First-principles data

SiGe3O8 [C2] | r2SCAN | shortest center-to-vertex distance in the O coordination polyhedron: 1.622 angstrom | maximum distance from O to its first-shell neighbors: 1.750 angstrom
ordered Mg0.25Zn0.75O [Cm] | PBE | shortest center-to-vertex distance in the O coordination polyhedron: 1.981 angstrom | maximum distance from O to its first-shell neighbors: 2.019 angstrom
monoclinic AlNbO4 [C2/m] | PBEsol | shortest center-to-vertex distance in the O coordination polyhedron: 1.795 angstrom | maximum distance from O to its first-shell neighbors: 2.182 angstrom
Li2MnO2F [Cc] | PBEsol | shortest center-to-vertex distance in the O coordination polyhedron: 1.892 angstrom | maximum distance from O to its first-shell neighbors: 2.261 angstrom
MgCd2Zn3O6 [Cm] | r2SCAN | shortest center-to-vertex distance in the O coordination polyhedron: 1.963 angstrom | maximum distance from O to its first-shell neighbors: 2.214 angstrom
InGaO3 [Cm] | PBEsol | shortest center-to-vertex distance in the O coordination polyhedron: 1.852 angstrom | maximum distance from O to its first-shell neighbors: 2.189 angstrom
ScAlO3 [Cm] | PBE | shortest center-to-vertex distance in the O coordination polyhedron: 1.821 angstrom | maximum distance from O to its first-shell neighbors: 2.173 angstrom
ScCu3In2O6 [C2/m] | PBEsol | shortest center-to-vertex distance in the O coordination polyhedron: 1.818 angstrom | maximum distance from O to its first-shell neighbors: 1.827 angstrom
M'-yttrium tantalate [P2/c] | PBE | shortest center-to-vertex distance in the O coordination polyhedron: 1.886 angstrom | maximum distance from O to its first-shell neighbors: 2.000 angstrom
Ta3VO10 [Pm] | r2SCAN | shortest center-to-vertex distance in the O coordination polyhedron: 1.604 angstrom | maximum distance from O to its first-shell neighbors: 2.192 angstrom
ordered Hf0.5Zr0.5O2 [Pc] | PBE | shortest center-to-vertex distance in the O coordination polyhedron: 2.050 angstrom | maximum distance from O to its first-shell neighbors: 2.286 angstrom
MgCd3Zn4O8 [Pm] | PBEsol | shortest center-to-vertex distance in the O coordination polyhedron: 1.945 angstrom | maximum distance from O to its first-shell neighbors: 2.216 angstrom
ordered Ge0.25Si0.75O2 [C2/m] | PBEsol | shortest center-to-vertex distance in the O coordination polyhedron: 1.762 angstrom | maximum distance from O to its first-shell neighbors: 1.900 angstrom
ordered Zr0.25Ti0.75O2 [P2] | r2SCAN | shortest center-to-vertex distance in the O coordination polyhedron: 1.862 angstrom | maximum distance from O to its first-shell neighbors: 2.206 angstrom
Sr2MgB2O6 [C2/m] | PBE | shortest center-to-vertex distance in the O coordination polyhedron: 1.382 angstrom | maximum distance from O to its first-shell neighbors: 1.398 angstrom
Ba2ScNbO6 [Pmm2], +1.2% biaxial strain in the (010) plane | PBEsol (remark: doubtful) | shortest center-to-vertex distance in the O coordination polyhedron: 1.868 angstrom